Simulation summary

HSE06 run on an O vacancy near the interface of amorphous SiO2 on amorphous InGaZnO4 (model 2), 4.4 Å into the amorphous SiO2 from interface 2, at a site bonded to 2 Si (remark: one site in one model) finished: total spin magnetic moment (q = +1) = 1 μB, minimum Si–Si distance across the vacancy (q = +1) = 4.34 angstrom, largest atomic Hirshfeld spin population, on Si, charge state +1 = 0.72 μB